Compound	Space group	System	Theory	Result
VWB₄	Pmmm, #47	-2% uniaxial strain along [100]	GGA-PBEsol	mean density of states in a window of roughly ±0.2 eV centred on E_F 0.451 states/eV per atom; strain energy E_s 5.972 meV/atom; uniaxial tensile stress (negative in compression) -11.73 GPa
AlNbCN	P4/mmm, #123	-	GGA-PBEsol	computed energy gap 0.0 eV
Sc5Ag4Al	P4/mmm	+0.75% biaxial strain in the (100) plane	r²SCAN	mean density of states in a window of roughly ±0.2 eV centred on E_F 0.651 states/eV per atom; strain energy E_s 0.474 meV/atom; average in-plane normal stress (+ tensile, − compressive) 0.610 GPa
Ag2ZnGa2S5	Cm	on the lattice of Ag2ZnIn2S5	GW (G0W0@r²SCAN)	computed minimum direct energy gap 1.409 eV